First-principles data

Si-I, Si interstitial paired with a substitutional Sb atom, charge 0, spin 1/2, about Cs symmetry, nucleus: Si with 4 Si at 2.33 to 2.36 Å, 5.25 Å from the atom with the most spin, mean of 2 alike by HSE06 => net unpaired spin inside the atomic Voronoi polyhedron 0.015 electrons, N<sub>s</sub>↑ − N<sub>s</sub>↓ in the atom's PAW sphere 0.002 electrons, local p-channel spin population (PAW-sphere projection) 0.005 electrons
m-HfO<sub>2</sub>, Mo interstitial, charge -1, spin 1/2, about C1 symmetry, nucleus: Hf with 7 O at 2.04 to 2.25 Å, 5.28 Å from the atom with the most spin by HSE06 => net unpaired spin inside the atomic Voronoi polyhedron 0.006 electrons, atomic d spin population ρ<sub>d</sub> (PAW sphere) 0.005 electrons
4H-SiC, C interstitial paired with an As-on-Si substitution, 4H polytype, charge 0, spin 1/2, on the hexagonal site of Si, about Cs symmetry, nucleus: Si with 5 C at 1.85 to 2.16 Å, 2.16 Å from the atom with the most spin, mean of 2 alike by PBEsol on HSE06 geometries => net unpaired spin inside the atomic Voronoi polyhedron 0.037 electrons
alpha-quartz SiO2 in P3221, Y on Si's site, charge 0, spin 1/2, about C1 symmetry, nucleus: Si with 4 O at 1.60 to 1.61 Å, 3.53 Å from the atom with the most spin by r2SCAN on HSE06 geometries => net unpaired spin inside the atomic Voronoi polyhedron 0.000 electrons
β-Si3N4 in P63/m, interstitial Ta, charge +3, spin 1, about S6 symmetry, nucleus: Si with 4 N at 1.72 to 1.75 Å, 4.55 Å from the atom with the most spin, mean of 6 alike by DD-PBE0 on HSE06 geometries => net unpaired spin inside the atomic Voronoi polyhedron 0.001 electrons